First-principles data

orthorhombic MnSiO₃ [C222₁] | r²SCAN+U | max. atomic moment: 4.06 μ_B | saturation magnetization: 0.00 T | energy of the lowest non-ferromagnetic order relative to the ferromagnetic state: -41 meV per magnetic atom
orthorhombic KTl₂PdCl₅ [Imm2] | r²SCAN+rVV10 | max. atomic moment: 1.00 μ_B | saturation magnetization: 0.00 T | energy of the lowest non-ferromagnetic order relative to the ferromagnetic state: -97.8 meV per magnetic atom
monoclinic Tl₃MoCl₅ [C2] | r²SCAN+U+rVV10 | max. atomic moment: 2.62 μ_B | saturation magnetization: 0.00 T | energy of the lowest non-ferromagnetic order relative to the ferromagnetic state: -166 meV per magnetic atom
MnNiAs [P4/nmm] | DFT (PBE) | max. atomic moment: 3.15 μ_B | saturation magnetization: 0.00 T | absolute spin polarisation at the Fermi level: 0.0 % | energy of the lowest non-ferromagnetic order relative to the ferromagnetic state: -104 meV per magnetic atom
NaFe2OsO6 [R3] | r2SCAN meta-GGA | max. atomic moment: 3.72 μ_B | saturation magnetization: 0.77 T | energy of the lowest non-ferromagnetic order relative to the ferromagnetic state: 56 meV per magnetic atom
tetragonal FeVF₆ [P4/mmm] | r²SCAN+U | max. atomic moment: 4.08 μ_B | saturation magnetization: 0.00 T | energy of the lowest non-ferromagnetic order relative to the ferromagnetic state: -82 meV per magnetic atom
CrMn [P4/mmm] | r2SCAN meta-GGA | max. atomic moment: 3.89 μ_B | saturation magnetization: 0.07 T | absolute spin polarisation at the Fermi level: 7 %
tetragonal KCeTiO₄ [P4/nmm] | r²SCAN+U (remark: the magnetic order is undecided) | max. atomic moment: 0.93 μ_B | saturation magnetization: 0.12 T | energy of the lowest non-ferromagnetic order relative to the ferromagnetic state: 0.0 meV per magnetic atom
CuFeSe2 [P-42m] | r2SCAN meta-GGA | max. atomic moment: 3.29 μ_B | saturation magnetization: 0.00 T | energy of the lowest non-ferromagnetic order relative to the ferromagnetic state: -373 meV per magnetic atom
tetragonal CaN₂ [I4/mmm] | r2SCAN meta-GGA | max. atomic moment: 0.25 μ_B | saturation magnetization: 0.00 T | energy of the lowest non-ferromagnetic order relative to the ferromagnetic state: -43 meV per magnetic atom
tetragonal MgFe₄Al₈ [I4/mmm] | r2SCAN meta-GGA | max. atomic moment: 2.00 μ_B | saturation magnetization: 0.47 T | absolute spin polarisation at the Fermi level: 29 % | energy of the lowest non-ferromagnetic order relative to the ferromagnetic state: 7 meV per magnetic atom
rhombohedral Ba₂Ni₃Te₂O₁₂ [R3] | r²SCAN+U | max. atomic moment: 1.67 μ_B | saturation magnetization: 0.00 T | energy of the lowest non-ferromagnetic order relative to the ferromagnetic state: -4 meV per magnetic atom
monoclinic CrTiO₃ [C2] | r²SCAN+U | max. atomic moment: 2.42 μ_B | saturation magnetization: 0.00 T | energy of the lowest non-ferromagnetic order relative to the ferromagnetic state: -33 meV per magnetic atom
monoclinic CoSbOF₃ [C2/m] | r²SCAN+U | max. atomic moment: 2.62 μ_B | saturation magnetization: 0.00 T | energy of the lowest non-ferromagnetic order relative to the ferromagnetic state: -11 meV per magnetic atom
monoclinic Li₅Fe₃O₈ [P2/m] | r²SCAN+U (remark: the magnetic order is undecided) | max. atomic moment: 3.97 μ_B | saturation magnetization: 1.09 T | absolute spin polarisation at the Fermi level: 96 % | energy of the lowest non-ferromagnetic order relative to the ferromagnetic state: 4 meV per magnetic atom
tetragonal La₂TiO₄ [I4/mmm] | r2SCAN meta-GGA | max. atomic moment: 0.66 μ_B | saturation magnetization: 0.00 T | absolute spin polarisation at the Fermi level: 0.0 % | energy of the lowest non-ferromagnetic order relative to the ferromagnetic state: -10 meV per magnetic atom
monoclinic Mn₄PN₅ [C2] | r2SCAN meta-GGA | max. atomic moment: 3.41 μ_B | saturation magnetization: 0.00 T | absolute spin polarisation at the Fermi level: 0.0 % | energy of the lowest non-ferromagnetic order relative to the ferromagnetic state: -347.3 meV per magnetic atom
monoclinic Mn₂Cl₅ [C2/c] | r2SCAN meta-GGA | max. atomic moment: 4.27 μ_B | saturation magnetization: 0.00 T | energy of the lowest non-ferromagnetic order relative to the ferromagnetic state: -12 meV per magnetic atom
orthorhombic MnSeO₄ [Cmcm] | r²SCAN+U+rVV10 | max. atomic moment: 4.21 μ_B | saturation magnetization: 0.00 T | energy of the lowest non-ferromagnetic order relative to the ferromagnetic state: -12 meV per magnetic atom [experiment: ordered moment 4.76 μB (α, NiSO4 type, for Mn, 5 K, neutron diffraction)]
CaNiF5 [C2/c] | DFT (PBE) | max. atomic moment: 0.67 μ_B | saturation magnetization: 0.00 T | energy of the lowest non-ferromagnetic order relative to the ferromagnetic state: -93 meV per magnetic atom
L21 Ni₂FeAl | r2SCAN meta-GGA | max. atomic moment: 3.09 μ_B | saturation magnetization: 0.94 T | absolute spin polarisation at the Fermi level: 63 %
cubic Ni₂₁Ge₂B₆ [Fm-3m] | r2SCAN meta-GGA | max. atomic moment: 0.57 μ_B | saturation magnetization: 0.06 T | absolute spin polarisation at the Fermi level: 16 % | energy of the lowest non-ferromagnetic order relative to the ferromagnetic state: 19 meV per magnetic atom
YbPO4 [I41/amd] | r2SCAN meta-GGA | max. atomic moment: 0.96 μ_B
L21 Ru₂VGe | DFT (PBE) | max. atomic moment: 0.97 μ_B | saturation magnetization: 0.21 T | absolute spin polarisation at the Fermi level: 99 % | energy of the lowest non-ferromagnetic order relative to the ferromagnetic state: 1 meV per magnetic atom